First-principles data

| Crystal | System | Theory | Remark | Result |
|---|---|---|---|---|
| amorphous HfO2 with 6.7 OH per nm² | reaction O-H* + Y(MeCp)3 → O-Y(MeCp)2* + MeCpH (Y(MeCp)3 = tris(methylcyclopentadienyl)yttrium) at a full inhibitor layer of (dimethylamino)trimethylsilane (bound by SiMe3(NMe2) + H* → SiC3H9* + C2H7N; 2.5 per nm²), 1.19 nm² cell | HSE06-D3(BJ)//r²SCAN+rVV10 | not checked against measurements; a surface atom is drawn up, over an unknown barrier; one patch of a glass that a learned potential made | reaction energy (from the separated reactants to the adsorbed products) 0.97 eV; reaction energy (from the separated reactants to the separated products) 1.64 eV |
| clean TiN (100) facet | reaction Ru(EtCp)2 → C14H17Ru* + H* (by C-H scission, on the surface's metal atoms; Ru(EtCp)2 = bis(ethylcyclopentadienyl)ruthenium) at a full inhibitor layer of (dimethylamino)dimethyl(octyl)silane (bound by SiMe2(nOct)(NMe2) → SiC12H28N* + ½ H2; 1.1 per nm²), less one molecule per cell,, in-plane cell area 1.78 nm² | rev-vdW-DF2//r²SCAN+rVV10 | not checked against measurements | reaction energy (from the separated reactants to the adsorbed products) -0.22 eV |
| W (110), bare | reaction MoCl5 → MoCl5* (between the inhibitors) at a full inhibitor layer of CF3C2H4SH (bound by CF3C2H4SH → C3H4SF3* + ½ H2; 6.1 per nm²), less one molecule per cell,, in-plane cell area 1.48 nm² | optB88-vdW//r²SCAN+rVV10 | not checked against measurements; the inhibitors move aside, over an unknown barrier; the reference layer relaxed to a lower form | reaction energy (from the separated reactants to the adsorbed products) -2.55 eV |
| amorphous MoO3 with 4.1 OH per nm² (a model of molybdenum's native oxide), carrying the product of O-H* + Mo(NMe2)4 → O-Mo(NMe2)3* + HNMe2 | reaction Mo(NMe2)3* + H2 → MoH(NMe2)2* + HNMe2, 1.46 nm² cell | optB88-vdW//r²SCAN+rVV10 | not checked against measurements; a structure isn't fully relaxed; its electronic state is in doubt; one patch of a glass that a learned potential made; the precursor's own reaction is doubtful | reaction energy (from the separated reactants to the separated products) 0.69 eV; desorption energy of the gaseous product 0.79 eV |
| Si(100)-(2×1):OH,H (one pair per dimer, OH confined to one side of the dimer row) | reaction Ru(tmm)(CO)3 → Ru(tmm)(CO)2* + CO (Ru(tmm)(CO)3 = tricarbonyl(trimethylenemethane)ruthenium), in-plane cell area 1.18 nm² | r²SCAN+rVV10 | not checked against measurements | reaction energy (from the separated reactants to the adsorbed products) 0.77 eV; reaction energy (from the separated reactants to the separated products) 0.99 eV; desorption energy of the gaseous product 0.23 eV |
| amorphous SiO2 with 4.1 OH per nm² | reaction O-H* + Ir(MeCp)(chd) → O-Ir(chd)* + MeCpH (Ir(MeCp)(chd) = (1,3-cyclohexadiene)(methylcyclopentadienyl)iridium), 1.45 nm² cell | HSE06-D3(BJ)//r²SCAN+rVV10 | not checked against measurements; one patch of a glass that a learned potential made; the slab has a lower form | reaction energy (from the separated reactants to the adsorbed products) -0.33 eV; reaction energy (from the separated reactants to the separated products) 1.08 eV; desorption energy of the gaseous product 1.42 eV |
| Cu (111), bare | reaction SiMe2Cl2 → C2H5Cl2Si* + H* (by C-H scission; SiMe2Cl2 = dichlorodimethylsilane), in-plane cell area 0.88 nm² | r²SCAN+rVV10 | not checked against measurements | reaction energy (from the separated reactants to the adsorbed products, with the surface annealed) -0.23 eV |
| bare Ru(0001) | reaction Ru(tmm)(CO)3 → Ru(tmm)(CO)3* (between the inhibitors; Ru(tmm)(CO)3 = tricarbonyl(trimethylenemethane)ruthenium) at a full inhibitor layer of (dimethylamino)dimethyl(octyl)silane (bound by SiMe2(nOct)(NMe2) → SiC12H28N* + ½ H2; 1.9 per nm²), less one molecule per cell,, 1.57 nm² cell | optB88-vdW//r²SCAN+rVV10 | not checked against measurements; the reference layer relaxed to a lower form | reaction energy (from the separated reactants to the adsorbed products) -2.57 eV |
| clean NiSi(010) (Pnma setting, b the shortest axis) | reaction Ru(dmbd)(CO)3 → C9H9O3Ru* + H* (by C-H scission; Ru(dmbd)(CO)3 = tricarbonyl(2,3-dimethylbutadiene)ruthenium), in-plane cell area 1.13 nm² | rev-vdW-DF2//r²SCAN+rVV10 | not checked against measurements; the slab has a lower form | reaction energy (from the separated reactants to the adsorbed products, with the surface annealed) -1.49 eV |
| Mo (110), bare | reaction Si(OH)(OtBu)3 → Si(OtBu)3* + OH* (Si(OH)(OtBu)3 = tris(tert-butoxy)(hydroxy)silane) at a full inhibitor layer of (dimethylamino)trimethylsilane (bound by SiMe3(NMe2) → SiC5H14N* + ½ H2; 2.0 per nm²), less one molecule per cell,, in-plane cell area 1.54 nm² | optB88-vdW//r²SCAN+rVV10 | not checked against measurements | reaction energy (from the separated reactants to the adsorbed products) -1.31 eV |
| a-Al$_2$O$_3$ with a surface OH coverage of 7.2 per nm² | reaction O-[C6H12BO2]* + MoCl5 → O-MoCl4* + [C6H12BO2]Cl at a full inhibitor layer of pinacolborane (bound by HBpin + H* → BC6H12O2* + H2; 2.7 per nm²), less one molecule per cell,, in-plane cell area 1.11 nm² | HSE06-D3(BJ)//r²SCAN+rVV10 | not checked against measurements; one patch of a glass that a learned potential made; the slab has a lower form | reaction energy (from the separated reactants to the adsorbed products) -0.84 eV; reaction energy (from the separated reactants to the separated products) -0.37 eV |
| 4H-SiC(0001), with one H on each top Si atom | reaction Mo(PhEt)2 → Mo(PhEt)* + PhEt (Mo(PhEt)2 = bis(ethylbenzene)molybdenum), 0.98 nm² cell | r²SCAN+rVV10 | not checked against measurements; a structure isn't fully relaxed; on the hexagonally stacked one of this polytype's two terraces | reaction energy (from the separated reactants to the separated products) 0.46 eV |
| β-Si$_3$N$_4$(0001) surface terminated with 6.0 Si-H and 6.0 NH groups per nm² | reaction Si-H* + MoCl5 → Si-Cl* + MoHCl4, in-plane cell area 1.50 nm² | r²SCAN+rVV10 | not checked against measurements | reaction energy (from the separated reactants to the adsorbed products) -0.80 eV; reaction energy (from the separated reactants to the separated products) -0.32 eV; desorption energy of the gaseous product 0.48 eV |